Density, by material and method

Mg3V2O8 (Cmce)
- expt.: 3.473 g/cm³ (orthorhombic, calculated from X-ray cell)
- calculated, r2SCAN+rVV10: 3.55 g/cm³
- calculated, r2SCAN+U+rVV10: 3.55 g/cm³
- calculated, r2SCAN: 3.52 g/cm³
- calculated, HSE06: 3.51 g/cm³
- calculated, r2SCAN+U: 3.51 g/cm³
- calculated, PBEsol: 3.51 g/cm³
- calculated, r2SCAN0: 3.59 g/cm³
- calculated, derived from the RPA on the volume (on r2SCAN's orbitals): 3.494 g/cm³

barberiite (NH4BF4)
- expt.: 1.871 g/cm³ (orthorhombic, 288 K)
- expt.: 1.851 g/cm³ (290.15 K)
- calculated, r2SCAN: 1.99 g/cm³
- calculated, r2SCAN+rVV10: 2.06 g/cm³

diopside (CaMgSi2O6) (C2/c)
- expt.: 3.29 g/cm³ (diopside, single crystal)
- expt.: 3.22 g/cm³ (diopside, single crystal, natural crystal with microfractures)
- calculated, r2SCAN+U: 3.27 g/cm³
- calculated, HSEsol: 3.33 g/cm³
- calculated, r2SCAN+rVV10: 3.31 g/cm³
- calculated, PBE: 3.15 g/cm³
- calculated, r2SCAN: 3.27 g/cm³
- calculated, HSE06: 3.25 g/cm³
- calculated, LDA: 3.38 g/cm³

Cl (Cmce)
- expt.: 2.03 g/cm³ (solid, solid state)
- expt.: 2.09 g/cm³ (orthorhombic)
- expt.: 2.1 g/cm³ (solid, solid)
- calculated, HSE06+D3: 1.865 g/cm³
- calculated, r2SCAN+D3: 2.23 g/cm³
- calculated, r2SCAN+D3(BJ): 2.25 g/cm³
- calculated, PBE+D3(BJ): 2.034 g/cm³
- calculated, r2SCAN+rVV10: 2.3 g/cm³
- calculated, rev-vdW-DF2: 2.28 g/cm³

Yb5Ag3 (I4/mcm)
- expt.: 8.41 g/cm³ (Cr5B3 type, X-ray density, X-ray diffraction)
- calculated, r2SCAN: 9.07 g/cm³

Be (Im-3m)
- expt.: 1.806 g/cm³ (bcc, 1523 K)
- calculated, PBEsol: 1.927 g/cm³
- calculated, r2SCAN: 1.92 g/cm³

nitratine (NaNO3)
- expt.: 2.257 g/cm³ (given as specific gravity)
- calculated, r2SCAN: 2.32 g/cm³
- calculated, r2SCAN+rVV10: 2.38 g/cm³
- calculated, PBEsol: 2.275 g/cm³
- calculated, rev-vdW-DF2: 2.27 g/cm³
- calculated, r2SCAN0: 2.35 g/cm³
- calculated, HSE06: 2.222 g/cm³
- calculated, LDA: 2.511 g/cm³
- calculated, PBE: 2.153 g/cm³

aragonite CaCO3
- expt.: 2.93 g/cm³ (aragonite, specific gravity)
- calculated, r2SCAN: 2.97 g/cm³
- calculated, PBE: 2.84 g/cm³
- calculated, HSE06: 2.91 g/cm³
- calculated, PBEsol: 2.987 g/cm³
- calculated, r2SCAN+rVV10: 3.02 g/cm³

Tl2S5 (P212121)
- expt.: 5.19 g/cm³ (orthorhombic)
- calculated, r2SCAN+rVV10: 5.25 g/cm³

Mn3Cr2Ge3O12 (Ia-3d)
- expt.: 5.197 g/cm³ (garnet, X-ray density)
- calculated, r2SCAN+U: 5.16 g/cm³

theta-Fe4Al13 (C2/m)
- expt.: 3.847 g/cm³ (monoclinic, single crystal)
- expt.: 3.8415 g/cm³ (monoclinic, single crystal, X-ray)
- calculated, r2SCAN: 3.98 g/cm³

RhF6 (Im-3m)
- expt.: 3.1 g/cm³ (cubic, 298 K)
- expt.: 3.13 g/cm³ (cubic)
- calculated, r2SCAN: 2.78 g/cm³

IrBr3 (C2/m)
- expt.: 6.82 g/cm³ (monoclinic, 298 K)
- calculated, r2SCAN+rVV10: 6.85 g/cm³
- calculated, r2SCAN+D3(BJ): 6.798 g/cm³

Pb4Ga4GeS12 (P-421c)
- expt.: 5.281 g/cm³ (tetragonal, calculated from X-ray cell)
- calculated, r2SCAN: 5.12 g/cm³
- calculated, HSE06: 5.036 g/cm³

K2Zn(CN)4 (Fd-3m)
- expt.: 1.673 g/cm³ (pycnometry)
- expt.: 1.647 g/cm³
- calculated, r2SCAN: 1.68 g/cm³

TbB2 (P6/mmm)
- expt.: 8.34 g/cm³ (hexagonal, theoretical density from lattice)
- calculated, PBE: 8.13 g/cm³
- calculated, r2SCAN: 8.13 g/cm³
- calculated, PBEsol: 8.762 g/cm³